Calculated properties

Q: What does rev-vdW-DF2 give for CH$_2$ precursor or reactant on an unpassivated cubic TaN (100) surface, distorted (molecularly adsorbed at 0.65 per nm²) (remark: the thin slab distorts; the surface is metastable, as it has a lower form)?
A: The shortest C(adsorbate)-Ta(surface) bond length is 2.23 angstrom.